Zr2Si3C4Ge [R3m] was studied in DFT (r2SCAN), where its density of states within about 0.2 eV of the Fermi level equals 0.169 states/eV per atom.
Within DFT (PBE), Al4As2NSb [Pm] is found to have a density of states within about 0.2 eV of the Fermi level of 0.113 states/eV per atom.
HfTiIr2Si4 [Pm] was studied in optB88-vdW, where its density of states within about 0.2 eV of the Fermi level equals 0.541 states/eV per atom.
Within revPBE, Ru [Fm-3m] is found to have a density of states within about 0.2 eV of the Fermi level of 1.054 states/eV per atom and a mean Fermi velocity of 6.950 10⁵ m/s.